Computed values

gaseous GeCl(NMe2)2, name: chlorobis(dimethylamido)germanium by ωB97X-D3(BJ) => Ge Hirshfeld charge 0.36 e, Cl Hirshfeld charge -0.21 e, least positive Hirshfeld partial charge on a dimethylamido (NMe2) ligand -0.11 e, most positive Hirshfeld partial charge on a single N(CH3)2 ligand -0.04 e, Hirshfeld Nα − Nβ for the Ge atom 0.55, Hirshfeld Nα − Nβ for the Cl atom 0.10
gaseous GeCl3(Me-amd)⁻, doublet, anion of: trichloro(N,N'-dimethylacetamidinato)germane by ωB97X-D3(BJ) => Ge Hirshfeld charge 0.29 e, Hirshfeld q_min(Cl) -0.38 e, highest net charge on an individual chlorine atom from Hirshfeld population analysis -0.32 e, Hirshfeld charge on the N,N'-dimethylacetamidinato ligand -0.22 e, Hirshfeld Nα − Nβ for the Ge atom 0.45, lowest spin population on an individual chlorine atom from Hirshfeld analysis 0.10
gaseous GeF(dmamp), name: (1-dimethylamino-2-methyl-2-propoxo)fluorogermanium by ωB97X-D3(BJ) => Ge Hirshfeld charge 0.27 e, F Hirshfeld charge -0.29 e, Hirshfeld charge on the 1-dimethylamino-2-methyl-2-propoxo ligand 0.03 e
gaseous GeClBr⁻, doublet, anion of: bromochlorogermylene by ωB97X-D3(BJ) => Ge Hirshfeld charge -0.21 e, Cl Hirshfeld charge -0.39 e, Br Hirshfeld charge -0.41 e, Hirshfeld Nα − Nβ for the Ge atom 0.85, Hirshfeld Nα − Nβ for the Cl atom 0.07, Hirshfeld Nα − Nβ for the Br atom 0.07
gaseous GeMe3(O2CH)⁺, doublet, cation of: (formato)trimethylgermane by ωB97X-D3(BJ) => Ge Hirshfeld charge 0.58 e, lowest sum of Hirshfeld atomic charges over one CH3 ligand 0.08 e, maximum Hirshfeld charge on a single methyl ligand 0.24 e, Hirshfeld charge on the formato ligand 0.02 e, Hirshfeld Nα − Nβ for the Ge atom 0.12, minimum Hirshfeld spin population on a single methyl ligand 0.04
gaseous GeH2(tBu)⁺, singlet, cation of: (tert-butyl)dihydridogermanium by ωB97X-D3(BJ) => Ge Hirshfeld charge 0.61 e, Hirshfeld charge of each terminal hydrogen attached directly to the central germanium 0.01 e, tBu group charge (Hirshfeld) 0.36 e
gaseous GeH3(SiMe3)⁺, doublet, cation of: (trimethylsilyl)germane by ωB97X-D3(BJ) => Ge Hirshfeld charge 0.41 e, Hirshfeld charge of each terminal hydrogen attached directly to the central germanium 0.00 e, Hirshfeld charge on the trimethylsilyl ligand 0.59 e, Hirshfeld Nα − Nβ for the Ge atom 0.46, Hirshfeld spin population on each terminal H atom bonded to the central Ge 0.03, Hirshfeld spin population on the trimethylsilyl ligand 0.45
gaseous GeClI3, name: chlorotriiodogermane by ωB97X-D3(BJ) => Ge Hirshfeld charge 0.26 e, Cl Hirshfeld charge -0.13 e, Hirshfeld charge q(I) per atom -0.04 e
gaseous GeCl2(PH3)⁺, doublet, cation of: dichloro(phosphine)germanium by ωB97X-D3(BJ) => Ge Hirshfeld charge 0.44 e, Hirshfeld charge q(Cl) per atom -0.02 e, phosphine Hirshfeld charge 0.60 e, Hirshfeld Nα − Nβ for the Ge atom 0.58, integrated spin density on each Cl atom (Hirshfeld partitioning) 0.14, integrated Hirshfeld spin density on the phosphine ligand 0.14
gaseous GeCl2(SMe2)⁻, doublet, in loosely held pieces, anion of: dichloro(dimethyl sulfide)germanium by ωB97X-D3(BJ) => Ge Hirshfeld charge -0.16 e, Hirshfeld charge q(Cl) per atom -0.35 e, Hirshfeld Nα − Nβ for the Ge atom 0.84, integrated spin density on each Cl atom (Hirshfeld partitioning) 0.07
gaseous GeCl2(NH2)2, name: diaminodichlorogermane by ωB97X-D3(BJ) => Ge Hirshfeld charge 0.48 e, Hirshfeld charge q(Cl) per atom -0.17 e, partial charge carried by each NH₂ moiety in the Hirshfeld scheme -0.07 e
gaseous GeF2Cl2⁻, doublet, anion of: dichlorodifluorogermane by ωB97X-D3(BJ) => Ge Hirshfeld charge 0.31 e, Hirshfeld charge q(F) per atom -0.30 e, Hirshfeld charge q(Cl) per atom -0.36 e, Hirshfeld Nα − Nβ for the Ge atom 0.46, integrated spin density on each F atom (Hirshfeld partitioning) 0.04, integrated spin density on each Cl atom (Hirshfeld partitioning) 0.23
gaseous GeCl3(dmae), name: trichloro(2-dimethylaminoethoxy)germane by ωB97X-D3(BJ) => Ge Hirshfeld charge 0.45 e, Hirshfeld q_min(Cl) -0.21 e, highest net charge on an individual chlorine atom from Hirshfeld population analysis -0.15 e, Hirshfeld charge on the 2-dimethylaminoethoxo ligand 0.05 e
gaseous GeBrI, name: bromoiodogermylene by ωB97X-D3(BJ) => Ge Hirshfeld charge 0.30 e, Br Hirshfeld charge -0.17 e, I Hirshfeld charge -0.13 e
gaseous GeH2(OH)2⁻, doublet, anion of: dihydroxygermane by ωB97X-D3(BJ) (remark: the ion is at best metastable) => Ge Hirshfeld charge 0.02 e, lowest Hirshfeld charge on a terminal H atom bonded to the central Ge -0.14 e, Hirshfeld charge of the most positive terminal H attached to the central Ge -0.12 e, Hirshfeld q(OH) per ligand -0.38 e, Hirshfeld Nα − Nβ for the Ge atom 0.56, minimum Hirshfeld spin population ρs among H atoms bonded only to the central Ge 0.01
gaseous GeH2, name: germylene by ωB97X-D3(BJ) => Ge Hirshfeld charge 0.20 e, Hirshfeld charge q(H) per atom -0.10 e
gaseous GeCl4(NMe3), name: tetrachloro(trimethylamine)germanium by ωB97X-D3(BJ) => Ge Hirshfeld charge 0.41 e, Hirshfeld q_min(Cl) -0.22 e, highest net charge on an individual chlorine atom from Hirshfeld population analysis -0.12 e, Hirshfeld charge on the trimethylamine ligand 0.18 e
gaseous GeH(NMe2), name: (dimethylamido)hydridogermanium by ωB97X-D3(BJ) => Ge Hirshfeld charge 0.19 e, Hirshfeld charge q of the H atom bonded only to the central Ge -0.11 e, Hirshfeld group charge q(NMe₂) -0.09 e
gaseous GeF(OH)⁺, doublet, cation of: fluoro(hydroxo)germanium by ωB97X-D3(BJ) => Ge Hirshfeld charge 1.01 e, F Hirshfeld charge -0.10 e, total Hirshfeld charge on the hydroxido ligand 0.09 e, Hirshfeld Nα − Nβ for the Ge atom 0.60, Hirshfeld Nα − Nβ for the F atom 0.13, Hirshfeld ρs(OH ligand) 0.26
gaseous GeHCl⁺, doublet, cation of: chlorogermylene by ωB97X-D3(BJ) => Ge Hirshfeld charge 0.80 e, H Hirshfeld charge 0.08 e, Cl Hirshfeld charge 0.11 e, Hirshfeld Nα − Nβ for the Ge atom 0.64, Hirshfeld Nα − Nβ for the H atom 0.20, Hirshfeld Nα − Nβ for the Cl atom 0.16
gaseous GeH3(NHtBu)⁺, doublet, cation of: (tert-butylamino)germane by ωB97X-D3(BJ) => Ge Hirshfeld charge 0.47 e, Hirshfeld charge of each terminal hydrogen attached directly to the central germanium -0.01 e, Hirshfeld charge on the tert-butylamido ligand 0.56 e, Hirshfeld Nα − Nβ for the Ge atom 0.03, Hirshfeld spin population on each terminal H atom bonded to the central Ge 0, Hirshfeld spin population on the tert-butylamido ligand 0.93
gaseous GeF4(PH3), name: tetrafluoro(phosphine)germanium by ωB97X-D3(BJ) => Ge Hirshfeld charge 0.61 e, Hirshfeld charge q(F) per atom -0.22 e, phosphine Hirshfeld charge 0.29 e
gaseous Ge(OMe), name: methoxogermanium by ωB97X-D3(BJ) => Ge Hirshfeld charge 0.20 e, total Hirshfeld charge of the OCH₃ ligand -0.20 e, Hirshfeld Nα − Nβ for the Ge atom 0.91, Hirshfeld spin density on the methoxy group 0.09
gaseous GeMeI⁻, doublet, anion of: iodo(methyl)germanium by ωB97X-D3(BJ) => Ge Hirshfeld charge -0.28 e, Hirshfeld (stockholder) charge of the coordinated methyl group -0.28 e, I Hirshfeld charge -0.44 e, Hirshfeld Nα − Nβ for the Ge atom 0.84, Hirshfeld spin population of the methyl group 0.09, Hirshfeld Nα − Nβ for the I atom 0.07
gaseous Ge(SiH3), name: (silyl)germanium by ωB97X-D3(BJ) => Ge Hirshfeld charge 0.10 e, total charge of the silyl moiety in the Hirshfeld scheme -0.10 e, Hirshfeld Nα − Nβ for the Ge atom 0.87, silyl Hirshfeld spin population 0.12
gaseous GeH2(py)⁺, doublet, cation of: dihydrido(pyridine)germanium by ωB97X-D3(BJ) => Ge Hirshfeld charge 0.44 e, Hirshfeld charge of each terminal hydrogen attached directly to the central germanium -0.01 e, Hirshfeld charge on the pyridine ligand 0.58 e, Hirshfeld Nα − Nβ for the Ge atom 0.78, Hirshfeld spin population on each terminal H atom bonded to the central Ge 0.07, Hirshfeld spin population on the pyridine ligand 0.08
gaseous Ge(NH2)2, name: diamidogermanium by ωB97X-D3(BJ) => Ge Hirshfeld charge 0.24 e, partial charge carried by each NH₂ moiety in the Hirshfeld scheme -0.12 e
gaseous GeCl2(thf)⁻, doublet, in loosely held pieces, anion of: dichloro(tetrahydrofuran)germanium by ωB97X-D3(BJ) => Ge Hirshfeld charge -0.14 e, Hirshfeld charge q(Cl) per atom -0.35 e, Hirshfeld Nα − Nβ for the Ge atom 0.80, integrated spin density on each Cl atom (Hirshfeld partitioning) 0.07
gaseous GeF2Cl2⁺, doublet, cation of: dichlorodifluorogermane by ωB97X-D3(BJ) => Ge Hirshfeld charge 0.75 e, Hirshfeld charge q(F) per atom -0.12 e, Hirshfeld charge q(Cl) per atom 0.25 e, Hirshfeld Nα − Nβ for the Ge atom 0.01, integrated spin density on each F atom (Hirshfeld partitioning) 0.00, integrated spin density on each Cl atom (Hirshfeld partitioning) 0.50
gaseous Ge(allyl)Me3, name: (allyl)trimethylgermane by ωB97X-D3(BJ) => Ge Hirshfeld charge 0.40 e, allyl Hirshfeld charge -0.11 e, Hirshfeld group charge of each methyl ligand -0.10 e
gaseous GeMe3(OPh), name: trimethyl(phenoxy)germane by ωB97X-D3(BJ) => Ge Hirshfeld charge 0.48 e, Hirshfeld group charge of each methyl ligand -0.07 e, Hirshfeld charge on the phenoxo ligand -0.26 e
gaseous Ge(SH)2⁻, doublet, anion of: bis(sulfanyl)germanium by ωB97X-D3(BJ) => Ge Hirshfeld charge -0.28 e, Hirshfeld charge of each hydrosulphide ligand -0.36 e, Hirshfeld Nα − Nβ for the Ge atom 0.82, Hirshfeld spin population on each sulfanyl ligand 0.09